Computed values

Calculations on the Ca_La–Mg_Al center in rhombohedral AlLaO₃ (R3̄c, rhombohedral) (in its lowest form at each charge) with HSE06 (remark: rough, as the host's stress is far from linear; the pair may not be bound; it may have changed its form; not checked against measurements) yield a thermodynamic transition level (0/-2) relative to the valence band maximum, uniaxial stress along [100] giving +1% strain, energetically preferred orientation of 0.682 eV.